a-SiO2 in the dried state (surface concentration of free OH: 1.4/nm²) with Si sites that are strained and exposed, reaction O-H* + GeH4 → O-GeH3* + H2, 10 Pa gas pressure, 1.45 nm² cell by transition-state theory on r2SCAN+rVV10 (remark: this method missed its lab check on sticking probabilities; one patch of a glass that a learned potential made; the slab has a lower form; with estimated vibrations) => log10 of the site-normalised net rate (s⁻¹) at 150 °C, parallel reactions not considered -17.8, log10 of the site-normalised net rate (s⁻¹) at 250 °C, parallel reactions not considered -14.2, log10 of the site-normalised net rate (s⁻¹) at 350 °C, parallel reactions not considered -11.7, log10 of the site-normalised net rate (s⁻¹) at 450 °C, parallel reactions not considered -9.9
β-Si3N4(0001) with surface group densities of 6.0 nm⁻² (OH) and 6.0 nm⁻² (NH), reaction OH* + Hacac → acac* + H2O (Hacac = acetylacetone (enol)), 10 Pa gas pressure, 1.50 nm² cell by transition-state theory on HSE06-D3(BJ)//r2SCAN+rVV10 (remark: r2SCAN+rVV10 missed its lab check on sticking probabilities; the slab has a lower form) => log10 of the site-normalised net rate (s⁻¹) at 150 °C, parallel reactions not considered -18.4, log10 of the site-normalised net rate (s⁻¹) at 250 °C, parallel reactions not considered -15.2, log10 of the site-normalised net rate (s⁻¹) at 350 °C, parallel reactions not considered -13.0, log10 of the site-normalised net rate (s⁻¹) at 450 °C, parallel reactions not considered -11.3